Calculated properties

PBE0-D4//rev-vdW-DF2 gives solid Sm(C5H4SiMe3)3 (C5H4SiMe3 has SMILES C[Si](C)(C)c1cc[cH-]c1) (Pbca molecular crystal, 8 f.u. per primitive cell) (remark: the same calculation in rev-vdW-DF2 missed its lab check on differences between like compounds) a magnitude of the static lattice energy (vibrations neglected) of 130.4 kJ/mol, a sublimation enthalpy at 298 K from the static energy with a −2RT correction of 125.4 kJ/mol and a D4 dispersion contribution to the static sublimation energy of 155.1 kJ/mol.
PBEsol predicts that interstitial Mo (Moᵢ) diffusion in zinc-blende GaAs in F4̄3m (path: the lowest for long-range travel, charge 0) (remark: a change of spin could lower the barrier) has a diffusion barrier of 1.64 eV.
r2SCAN gives a normal Si–N bond near the interface of Si₃N₄ with the polar faces of Al₀.₂₅Ga₀.₇₅N (1.1 Å into the amorphous Si3N4 from interface 2, the N face, (000-1), of Al0.25Ga0.75N against Si3N4, total charge 0, reaction: Si-N + HF → Si-F + H-N) (remark: one path at one site in one model; the bonds that change differ from those named; may include a change elsewhere in the stack; not checked against measurements) a barrier for the forward reaction of 3.13 eV, a reverse energy barrier of 3.48 eV and an energy change of the reaction (products minus reactants) of -0.35 eV.
transition-state theory on r²SCAN+rVV10 gives the reaction Si-O + HF → Si-F + H-O of one molecule with one Si-O bond in glassy CaMgSi₂O₆ (attack at the Si of one SiO4 unit, 1.65 Å bond taken as typical, leaving O shared by 2 Si with a bridging angle of 121°) (remark: not checked against measurements; a learned potential made the glass; other bonds change too; may be several orders of magnitude too high; the search is unsure in glasses with a metal; rough, as the saddle's unstable mode wasn't resolved; no tunnelling or back reaction) a log₁₀ of the pseudo-first-order rate constant per bond in s⁻¹, in equilibrium with gas at 1 bar and 25 °C of -18.5.
LAK on r²SCAN geometries predicts that an O atom (bonded to 2 In and 1 Ga at 1.85 to 2.12 Å) in amorphous indium gallium zinc oxide with an atomic ratio of In:Ga:Zn = 3:1:1 (no defects, quench #7) (remark: such values missed their lab check; a learned potential made the glass) has a C_Q(¹⁷O) of 3.92 MHz.
PBE0-D3(BJ)//ωB97X-D3(BJ) predicts that the gas-phase protolysis Ni(Me-amd)2 + HI → Ni(Me-amd)I + HMe-amd (HMe-amd: N,N'-dimethylacetamidine, Me-amd: N,N'-dimethylacetamidinate) (remark: the same calculation in ωB97M-V missed its lab check on activation energies; spin-contaminated) has a singlet TS enthalpy at 298 K with respect to the isolated reactants (step 2 of 2) of -95.6 kJ/mol.
r²SCAN ΔSCF on HSE06 geometries gives a Si atom (bonded to 3 O at 1.61 to 1.63 Å and 1 Si at 2.32 Å; bonded to the added O; 1.3 Å into the amorphous SiO2 from the interface) at a Si dangling bond (backed by two O and one Si) with added OH (charge 0; 1.6 Å into the amorphous SiO2 from the interface) in a stack of SiO2 on Si(110) (remark: atoms' shifts narrowly missed their lab check; one small model of the interface; the frozen core made Si's shifts 12% too large in test molecules; includes this model's interface dipole) a Si 2p XPS chemical shift from the mean binding energy inside the defect-free silicon of 2.39 eV.
r2SCAN gives a Zn atom (bonded to 3 O; to 4 O without the defect; 1.70 Å from the defect) at an O vacancy with one H 2.3 Å away (charge -1; as H on metal; the missing O was bonded to 1 Ga and 3 Zn; the metals nearest to the vacant site are Ga at 1.5 Å, Zn at 1.7 Å, Zn at 1.7 Å, Zn at 2.6 Å and In at 3.4 Å) in amorphous In-Ga-Zn oxide (In:Ga:Zn = 1:3:6) (remark: not checked against measurements; a learned potential made the glass; metals trap two of the electrons, and in HSE06 such forms are almost never as stable as charge +1; without the cell's charged background, about 0.2 eV higher per unit of positive charge; with the core hole its sign may differ) a Zn 1s binding energy shift without final-state effects, relative to the Zn average in the defect-free film of 0.89 eV and an initial-state Zn 1s core-level binding energy shift relative to the same atom in the defect-free structure of 0.66 eV.
HSE06 ΔSCF on r²SCAN+rVV10 geometries gives an N atom (in C6H18HfN3; bonded to 2 C and Hf; one of 3 alike) of the adsorbed product of the step C-H* + Hf(NMe2)4 → C-Hf(NMe2)3* + HNMe2 on diamond(111), with one H on each top C atom (coverage 1.14 per nm²) (remark: not checked against measurements; the product may have lower forms) a N 1s ΔBE (ref.: N bound to 2 C and 1 Hf in gaseous Hf[N(CH3)2]4) of -0.46 eV.
PBE0-D3(BJ)//ωB97X-D3(BJ) gives the gas-phase protolysis TaH2(CH3)Cl2 + H2 → TaH3Cl2 + CH4 (remark: the same calculation in ωB97M-V missed its lab check on transition metals' reaction enthalpies) a reaction enthalpy ΔHr (298 K) of -17.8 kJ/mol.
PW6B95-D3(BJ)//ωB97X-D3(BJ) predicts that the gas-phase reaction of Pt(CH₃)₂(COD) and BCl₃ yielding Pt(CH₃)(COD)Cl and BCl₂CH₃ (cod: 1,5-cyclooctadiene) (remark: not checked against measurements) has a reaction enthalpy ΔHr (298 K) of -63.9 kJ/mol.
HSE06 predicts that an O vacancy with added F near the interface of HfO₂/SiO₂ on Si(001) (d = 0.1 Å from interface 1 (upper Si(001)/a-SiO₂ interface) into amorphous SiO₂) (remark: one site in one model; a metastable level; this method missed its lab check) has a +1/0 trap level above the silicon valence band edge of 0.95 eV and a 0/-1 trap level above the silicon valence band edge of 0.85 eV.
HSE06 on r²SCAN+rVV10 geometries gives substitutionally doped 2H-WSe₂ (P63/mmc, Ti on W, site fraction 12.5%, N_Ti = 2.0×10²¹ cm⁻³) (periodically doped bulk layered solid, neutral dopants, cell held at the pristine r2SCAN+rVV10 size and shape, no spin-orbit interaction) (remark: not checked against measurements; one dopant per cell can't show mixed charge states) a no. of free carriers per dopant (host conduction or valence band) of 0.00.
In the lab, Os (P63/mmc) shows a = 2.735, c = 4.319 Å (hcp, 298 K). r2SCAN predicts that Os in P63/mmc has a c-axis length of 4.316 Å.
G0W0@ωB97X-D3(BJ)//ωB97X-D3(BJ) predicts that gaseous Sn(SMe)4 (name: tetrakis(methanethiolato)tin) (remark: not checked against measurements) has an electron binding energy of occupied level 14, numbered downward from the highest with degenerate levels taken together of 24.4 eV.
DD-PBE0 on HSE06 geometries predicts that a La dopant on a Zr site next to a N dopant on an O site (La_Zr–N_O) in monoclinic ZrO₂ (charge -1, spin 1/2, on the O site with 4 Zr at a mean 2.21 Å, about C1 symmetry, nucleus: Zr with 6 O at 2.05 to 2.36 Å and 1 N at 2.19 Å, 2.19 Å from the atom with the most spin) (remark: this charge is never the stable one; the isotropic part lacks core polarization) has an axial hyperfine parameter b of ⁹¹Zr (defined by A∥ = a + 2b) of -1.09 MHz.
B3LYP-D4/C-PCM with no outer waters predicts that aqueous [TiCl(OH)3(H2O)2]⁻ (distorted octahedral, doublet) has a highest harmonic vibrational frequency of 3830 cm^-1.
dielectric-dependent range-separated hybrid r²SCAN predicts that Fe substitutional at the Hf site of freestanding single-layer 1T-HfSe₂ (remark: such values missed their lab check) has an E(-/2-) - E_VBM of 1.62 eV, an E_CBM - E(-/2-) of 0.43 eV and a (-1/-2) charge transition level relative to the vacuum level of -4.87 eV.
PBEsol on HSE06 geometries gives a Si dangling bond (backed by two Si and one Ge, a centre of the Pb family) (charge 0; spin moment 1 μB; 0.9 Å into the Si0.75Ge0.25 from the interface; nearest its centre are Si at 0.0 Å, Si at 2.3 Å and Si at 2.3 Å) in a stack of SiO₂ on the (001) surface of Si₀.₇₅Ge₀.₂₅ constrained in plane to the silicon lattice (remark: atoms' shifts narrowly missed their lab check; one small model of the interface; the alloy is an ordered stand-in) a defect-induced initial-state Si 2p core-level shift for one atom 0.0 Å from the defect center of 0.08 eV, an average initial-state Si 2p BE shift due to the defect for 2 atoms 2.3 Å from its center of 0.01 eV, a defect-induced initial-state Ge 2p core-level shift for one atom 2.4 Å from the defect center of -0.02 eV, a defect-induced initial-state O 1s core-level shift for one atom 3.1 Å from the defect center of -0.02 eV, a defect-induced initial-state O 1s core-level shift for one atom 3.5 Å from the defect center of 0.00 eV and a defect-induced initial-state O 1s core-level shift for one atom 3.6 Å from the defect center of 0.01 eV.
PBEsol on HSE06 geometries predicts that a B vacancy defect (Vac_B) in h-BN in P6₃/mmc (at the measured lattice, charge 0, spin 1/2, about C2v symmetry, nucleus: N with 2 B at 1.41 Å, 2.76 Å from the atom with the most spin) (remark: may be spin-contaminated) has an a_iso(¹⁴N) of -35.2 MHz, a ¹⁴N anisotropic hyperfine constant b (A∥ = a + 2b) of -23.9 MHz, a ¹⁴N quadrupole coupling constant e²qQ/h of 5.41 MHz and a local spin population from Voronoi analysis of -0.493 electrons.
r²SCAN+rVV10 gives perovskite-phase SrZrO₃ with 2 nitrogen substituted for oxygen and 1 oxygen vacancy for every 8 formula units (stress-free P1 cell, most stable ordering found, pseudocubic frame with a ≤ b ≤ c) (remark: this method missed its lab check; the cell is polar, so this may be a frozen ferroelectric's response) an ω_soft (E ∥ a) of 229 cm^-1, an ω_soft (E ∥ b) of 101 cm^-1, a soft TO mode frequency for E ∥ c of 42 cm^-1, a fraction of the a-axis ionic permittivity due to the soft mode of 0.12, a soft-mode fraction of the ionic dielectric tensor component ε_ion,bb of 0.12 and a relative contribution of the soft mode to the lattice dielectric constant along c of 0.10.
rev-vdW-DF2 gives dissociation of adsorbed SiH₃N(CH₃)₂ into adsorbed SiH₂N(CH₃)₂ and adsorbed H on Ni-terminated δ-Ni₂Si(100), axes ordered b < a < c, at a CO precoverage of 5.7 nm⁻² (periodic surface cell of 1.05 square nanometres) (remark: this method missed its lab check on clean surfaces' barriers; the layer rearranges into a higher form than its reference, and a lower one may exist; an adsorbed state may be short-lived; it may split as it lands) an energy barrier for the surface reaction from the adsorbed initial state of 0.02 eV.
transition-state theory with Eckart tunneling on ωB97M-V//ωB97X-D3(BJ) predicts that the gas-phase abstraction Ru(chd)(CO)3 + Br → Ru(cyclo[CH2CHCHCHCHCH])(CO)3 + HBr (chd: 1,3-cyclohexadiene) (remark: not checked against measurements; overstated, as the saddle lies below the reactants) has a log10(k∞/k_coll) at 100 °C of -2.1, a log10(k∞/k_coll) at 200 °C of -2.2, a log10(k∞/k_coll) at 300 °C of -2.2 and a log10(k∞/k_coll) at 400 °C of -2.2.
r2SCAN gives interstitial Zn (Znᵢ) diffusion in cubic BAs in F4̄3m (path: the lowest for long-range travel, charge +2) (remark: not checked against measurements) an energy barrier to migration with the cell volume changed hydrostatically by -1.5% of 1.475 eV, an energy barrier to migration with the cell volume changed hydrostatically by +1.5% of 1.401 eV, a lowest migration barrier over all orientations under -2% biaxial strain in the (001) plane of 1.508 eV, a lowest migration barrier over all orientations under +2% biaxial strain in the (001) plane of 1.356 eV, an activation energy for migration in the most favorable orientation, uniaxially stressed along [110] to -1% strain of 1.426 eV and an activation energy for migration in the most favorable orientation, uniaxially stressed along [110] to +1% strain of 1.391 eV.
PBEsol gives Si-doped wurtzite Zn₀.₆₇Mg₀.₃₃O with Si on 2.08% of cation sites and charge-compensating vacancies on 2.08% of cation sites (fully relaxed, one Zn₃₀Mg₁₆SiO₄₈ SQS, lowest unconstrained polarization switching pathway found for 48 f.u.) (remark: not checked against measurements) a switching barrier Eb of 44.5 meV per formula unit.
PBEsol gives the band of the Sn-B stretch of BH2 bonded to Si and Sn (one mode per cell) at the reacting site after the step BH3(g) → BH2* + H* (at the two atoms of one dimer (bare Si and bare Sn)) on pristine Si(001)(2×1) (slab model with a cell area of 2.4 nm²) (remark: the product may have lower forms) an average interatomic distance in the bonds that stretch of 2.193 Å.
LDA gives the polar Pca2₁ phase of HfO₂ with 6.25 cat.% La and compensating vacancies on 1.56% of O sites ((111)-oriented film at +2% epitaxial strain, biaxial, one Hf₃₀La₂O₆₃ special quasirandom structure, uniform switching through the Pbcm phase, oxygen ions passing through the cation planes) (remark: the same calculation in r2SCAN+rVV10 missed its lab check; real films switch at far lower fields) an Ec,int from the path's maximum slope, forward direction of 20.4 MV/cm and an intrinsic switching field from the maximum slope of the energy path, backward of 18.8 MV/cm.
r²SCAN+rVV10 gives HCOOH adsorbed on fluorinated bixbyite In₂O₃(111) with 3.4 bridging F per nm² (undissociated, 0.56 molecules/nm²) (remark: at best metastable, as a reacted form is lower in r2SCAN+rVV10; a bond of the surface opens) a shortest adsorbate–surface O–In distance of 2.26 Å, a shortest O-H···F hydrogen bond length, from adsorbate H to acceptor F of 1.41 Å, a largest change in O–H bond distance upon adsorption of 0.064 Å, a largest change in C–O bond distance upon adsorption of -0.059 Å and a largest change in C–H bond distance upon adsorption of -0.003 Å.
harmonic transition-state theory on r²SCAN+rVV10//rev-vdW-DF2 predicts that the loss of one H atom from adsorbed CH₃CH₂I to the Ru(0001) surface, leaving CH₂CH₂I* and H*, at a PF₃ precoverage of 2.9 per nm² (periodic surface cell of 1.02 square nanometres) (remark: the same calculation in rev-vdW-DF2 missed its lab check on clean surfaces' barriers; an adsorbed state may be short-lived) has a lg(k_rev/s⁻¹) at 300 °C, site-normalised, unit coverages of 3.6.
HSE06 predicts that interstitial Ni (Niᵢ) in rhombohedral LaAlO₃ (remark: a lower state may be missing; this method missed its lab check on levels) has a PL FWHM (300 K, electron capture, initial charge +2) of 0.82 eV.
r²SCAN-D4/SMD//B3LYP-D4 predicts that F⁻-mediated splitting of SiH₂(GeH₃)-GeH₃ (SiGe model cluster) at its Si–Ge bond under aqueous conditions (no additional explicit waters, 1 M etchant, associative pathway) (remark: this method missed its lab check; the change with temperature is unreliable; rough, as its top isn't a saddle; with so few waters the barrier may be far off; ωB97M-V's barriers for Ge and SiGe are far above those from measured etch rates) has a log10 k (Eyring, per bond, k in s⁻¹, 80 °C, 1 M etchant) of 8.2.
PBE0-D3(BJ) on r²SCAN+rVV10 geometries gives the reaction Hf-O + NH3 → Hf-NH2 + H-O of one molecule with one Hf-O bond in glassy La₂Hf₂O₇ (at one 1.99 Å bond picked for a low product, with the attacked Hf bonded to 5 O, and the leaving O to 2 Hf and 2 La at angles of 95°, 124° and 127° to the bond) (remark: a learned potential made the glass) a calculated HOMO–LUMO gap at Γ of the initial molecule-free cell of 5.87 eV.